Task: estimate the HSE06 result for N3≡Ga• + OH near the polar-face Si3N4/Al0.25Ga0.75N interface (in Al0.25Ga0.75N, 0.6 Å from the metal-polar Al0.25Ga0.75N(0001)/Si3N4 interface (no. 1)) (remark: one site in one model; the defect moves or rebonds away from this site; the site was built around H, so may be tight; a lower structure may be missing; the passivant also bonds to other atoms; its depth differs with its charge; not checked against measurements).
Answer: binding energy (positive if bound) relative to a free OH radical (Fermi level at the CBM of Al0.25Ga0.75N) 4.08 eV

Q: What does HISS give for a Si dangling bond (backed by two Si and one Ge) with added OH near the interface of SiO2 on Si0.5Ge0.5(001) strained to Si (depth in Si0.5Ge0.5 = 0.8 Å, relative to interface 2) (remark: one site in one model; the site was built around H, so may be tight; a lower structure may be missing; its depth differs with its charge; not checked against measurements)?
A: The binding energy (positive if bound) relative to a free OH radical (charge 0 before and after) is 4.53 eV, the binding energy (positive if bound) relative to a free OH radical (Fermi level at the VBM of Si0.5Ge0.5) is 4.53 eV, the binding energy (positive if bound) relative to a free OH radical (Fermi level at mid-gap of Si0.5Ge0.5) is 4.53 eV and the binding energy (positive if bound) relative to a free OH radical (Fermi level at the CBM of Si0.5Ge0.5) is 4.27 eV.

Task: estimate the HISS result for the Ge dangling bond backed by Ge_2O, with added OH, in the interface region of GeO2 on a Ge(001) substrate (distance from interface 1 into the Ge: 0.8 Å) (remark: one site in one model; the site was built around H, so may be tight; a lower structure may be missing; the passivant also bonds to other atoms; its depth differs with its charge; not checked against measurements).
Answer: binding energy (positive if bound) relative to a free OH radical (charge 0 before and after) 3.79 eV, binding energy (positive if bound) relative to a free OH radical (Fermi level at the VBM of Ge) 3.72 eV, binding energy (positive if bound) relative to a free OH radical (Fermi level at mid-gap of Ge) 3.79 eV and binding energy (positive if bound) relative to a free OH radical (Fermi level at the CBM of Ge) 3.38 eV

Q: What does HSE06 give for a Ga dangling bond (backed by three N) with added OH near the interface of HfO2 on GaN(0001) (at a depth of 0.7 Å in GaN, measured from interface 1 between its Ga face (0001) and HfO2) (remark: one site in one model; the site was built around H, so may be tight; a lower structure may be missing; the passivant also bonds to other atoms; its depth differs with its charge; not checked against measurements)?
A: The binding energy (positive if bound) relative to a free OH radical (charge 0 before and after) is 4.80 eV, the binding energy (positive if bound) relative to a free OH radical (Fermi level at the VBM of GaN) is 1.92 eV, the binding energy (positive if bound) relative to a free OH radical (Fermi level at mid-gap of GaN) is 3.52 eV and the binding energy (positive if bound) relative to a free OH radical (Fermi level at the CBM of GaN) is 4.80 eV.

Task: estimate the HISS result for an As dangling bond (backed by three Ga) with added OH near the interface of HfO2 on GaAs(110) (1.1 Å into the GaAs from interface 2, the lower (110) face of GaAs against HfO2) (remark: one site in one model; the site was built around H, so may be tight; a lower structure may be missing; the passivant doesn't stay bonded at the defect; the defect moves or rebonds away from this site; its depth differs with its charge; not checked against measurements).
Answer: binding energy (positive if bound) relative to a free OH radical (charge -1 before and after) 3.67 eV, binding energy (positive if bound) relative to a free OH radical (Fermi level at the VBM of GaAs) 3.35 eV, binding energy (positive if bound) relative to a free OH radical (Fermi level at mid-gap of GaAs) 4.00 eV and binding energy (positive if bound) relative to a free OH radical (Fermi level at the CBM of GaAs) 4.81 eV